Calculated properties

Calculations on *N(CH3)2 → *CH3NCH2 + *H over Mo(111) with r2SCAN+rVV10//rev-vdW-DF2 (remark: the same calculation in rev-vdW-DF2 missed its lab check) yield a transition-state energy relative to the adsorbed reactant of 0.66 eV.

With rev-vdW-DF2, we obtain for CH3CO* → CH3* + CO* on Ru(10-11) (remark: this method missed its lab check) a transition-state energy relative to the adsorbed reactant of 1.04 eV.